DFT results

Crystal; Functional; Remark; Result
a single Bi adatom at a close-packed step of Pt(100); r2SCAN+rVV10; "this method missed its lab check on barriers; the program warned about an electronic state"; "hop barrier on the terrace at the top of the step 1.056 eV; barrier to adatom hopping along the ascending step edge, on the lower terrace side 0.522 eV; activation energy for hopping down over the step edge, starting at the upper edge 1.174 eV; Ehrlich–Schwöbel barrier via hopping (saddle-point energy at the step minus that on the terrace) 0.240 eV; step-down diffusion barrier via atomic exchange, relative to the upper-edge site 1.386 eV; Schwoebel barrier for exchange at the step edge (descent saddle less terrace saddle) 0.452 eV"
single Ti adatom at a square-microfacet (A-type) step on the Al(111) surface; r2SCAN+rVV10; "this method missed its lab check on barriers; the adatom is metastable, as it's lower once it enters or rearranges the surface"; "hop barrier on the terrace at the top of the step 0.137 eV; barrier to adatom hopping along the ascending step edge, on the lower terrace side 0.392 eV; activation energy for hopping down over the step edge, starting at the upper edge 0.744 eV; Ehrlich–Schwöbel barrier via hopping (saddle-point energy at the step minus that on the terrace) 0.545 eV; step-down diffusion barrier via atomic exchange, relative to the upper-edge site 0.025 eV; Schwoebel barrier for exchange at the step edge (descent saddle less terrace saddle) -0.174 eV"
single Sb adatom at a square-microfacet (A-type) step on the Ir(111) surface; RPBE; the same calculation in r2SCAN+rVV10 missed its lab check on barriers; "hop barrier on the terrace at the top of the step 0.308 eV; barrier to adatom hopping along the ascending step edge, on the lower terrace side 0.679 eV; activation energy for hopping down over the step edge, starting at the upper edge 0.181 eV; Ehrlich–Schwöbel barrier via hopping (saddle-point energy at the step minus that on the terrace) -0.183 eV"
isolated Zr adatom at the B-type step (triangular microfacet) on Pd(111); RPBE; "the same calculation in r2SCAN+rVV10 missed its lab check on barriers; the search for paths was incomplete; the adatom is metastable, as it's lower once it enters or rearranges the surface; a saddle lies slightly off the traced path; the slab's magnetism may be an artefact"; "hop barrier on the terrace at the top of the step 0.069 eV; barrier to adatom hopping along the ascending step edge, on the lower terrace side 0.291 eV; activation energy for hopping down over the step edge, starting at the upper edge 1.212 eV; Ehrlich–Schwöbel barrier via hopping (saddle-point energy at the step minus that on the terrace) 1.142 eV; step-down diffusion barrier via atomic exchange, relative to the upper-edge site 0.065 eV; Schwoebel barrier for exchange at the step edge (descent saddle less terrace saddle) -0.004 eV"
single Mg adatom at a square-microfacet (A-type) step on the Rh(111) surface; DFT (PBEsol); the same calculation in r2SCAN+rVV10 missed its lab check on barriers; "hop barrier on the terrace at the top of the step 0.082 eV; barrier to adatom hopping along the ascending step edge, on the lower terrace side 0.296 eV; activation energy for hopping down over the step edge, starting at the upper edge 0.456 eV; Ehrlich–Schwöbel barrier via hopping (saddle-point energy at the step minus that on the terrace) 0.462 eV; step-down diffusion barrier via atomic exchange, relative to the upper-edge site 1.015 eV; Schwoebel barrier for exchange at the step edge (descent saddle less terrace saddle) 1.021 eV"
a single Al adatom at an A step (with a square microfacet) of Re(0001); r2SCAN+rVV10; this method missed its lab check on barriers; "hop barrier on the terrace at the top of the step 0.138 eV; barrier to adatom hopping along the ascending step edge, on the lower terrace side 0.620 eV; activation energy for hopping down over the step edge, starting at the upper edge 0.373 eV; Ehrlich–Schwöbel barrier via hopping (saddle-point energy at the step minus that on the terrace) 0.282 eV; step-down diffusion barrier via atomic exchange, relative to the upper-edge site 0.465 eV; Schwoebel barrier for exchange at the step edge (descent saddle less terrace saddle) 0.375 eV"
isolated Ru adatom at the B-type step (triangular microfacet) on Au(111); RPBE; "the same calculation in r2SCAN+rVV10 missed its lab check on barriers; a lower site may have been missed; the adatom is metastable, as it's lower once it enters or rearranges the surface"; "hop barrier on the terrace at the top of the step 0.145 eV; barrier to adatom hopping along the ascending step edge, on the lower terrace side 0.507 eV; activation energy for hopping down over the step edge, starting at the upper edge 0.311 eV; Ehrlich–Schwöbel barrier via hopping (saddle-point energy at the step minus that on the terrace) 0.128 eV; step-down diffusion barrier via atomic exchange, relative to the upper-edge site 0.008 eV; Schwoebel barrier for exchange at the step edge (descent saddle less terrace saddle) -0.174 eV"
single Bi adatom at a square-microfacet (A-type) step on the Ru(0001) surface; DFT (PBEsol); the same calculation in r2SCAN+rVV10 missed its lab check on barriers; "hop barrier on the terrace at the top of the step 0.140 eV; barrier to adatom hopping along the ascending step edge, on the lower terrace side 0.475 eV; activation energy for hopping down over the step edge, starting at the upper edge 0.443 eV; Ehrlich–Schwöbel barrier via hopping (saddle-point energy at the step minus that on the terrace) 0.401 eV"